Calculated properties

Calculations on dissociation of adsorbed SiH₄ into SiH₃* and H* on Si-terminated NbSi₂(101̄2) bearing 7.8 CH₃ per nm² (1.53 nm² cell) with harmonic transition-state theory on r2SCAN+rVV10//rev-vdW-DF2 (remark: the same calculation in rev-vdW-DF2 missed its lab check on clean surfaces' barriers; the surface itself rearranges; the layer rearranges into a higher form than its reference, and a lower one may exist; may include a further rebuilding of the surface; any barrier to entering the layer is left out) yield a log10 of the reactive uptake coefficient at 300 °C, excluding site blocking by the layer of -1.1.

With r²SCAN, we obtain for H_i in a-In-Ga-Zn-O (In:Ga:Zn = 2:2:1) (remark: a learned potential made the glass; the activation energy is too high, to judge by measurements) a standard deviation over samples of the barrier to long-range migration out of the deepest site, charge state +1 of 0.12 eV.

With optB86b-vdW on r2SCAN geometries, we obtain for a Sb interstitial defect in TaSi₂ (P6₂22) (remark: not checked against measurements; it pushes an atom of Si off its site) a solution energy of Sb relative to bulk Sb of 5.63 eV.

With optB88-vdW//rev-vdW-DF2, we obtain for Co(CO)4 adsorbed on Si-terminated CoSi2(111) precovered with 5.4 CH3 per nm² (1.12 nm² cell) (remark: the same calculation in rev-vdW-DF2 missed its lab check on clean surfaces; the surface itself rearranges) an adsorption energy, with more negative values meaning stronger binding of -2.06 eV and a coverage-induced change in adsorption energy from the clean surface (positive if weaker) of -0.25 eV.